Simulation summary

Formula	Symmetry	Case	Theory	Remark	Total energy with respect to the ferromagnetically initialised solution [meV per Co atom]
Ba2CoPO6	Fm-3m	spins alternating (001) planes	DFT (LDA)	doubtful: it includes the strain energy of another functional's geometry	-73.68
CoPt4	I4/mmm	spins alternating (110) planes	DFT-r2SCAN	doubtful: it includes the strain energy of another functional's geometry	190.4
ZrPt5Co2	I4/mmm	spins alternating (110) planes	HSE12s	doubtful: it includes the strain energy of another functional's geometry	12.60
tetragonal Co1 N5 Zr4	No. 87	antiferromagnetic order between adjacent (110) planes	HISS	doubtful: it includes the strain energy of another functional's geometry	37.62
orthorhombic Cd1 Co1 F5	No. 71	spin polarization neglected	SCAN	doubtful: it includes the strain energy of another functional's geometry	-207.6
NbCo5	Cmmm	spins alternating (100) planes	MS-PBEl	doubtful: it includes the strain energy of another functional's geometry	105.9
rhombohedral Co3 Nb2 Zn2	No. 166	antiferromagnetic order between adjacent (10-10) planes	HISS	doubtful: it includes the strain energy of another functional's geometry	-224.4
CoPtBr6	C2/m	spins alternating (010) planes	DFT-HSE06	doubtful: it includes the strain energy of another functional's geometry	-0.07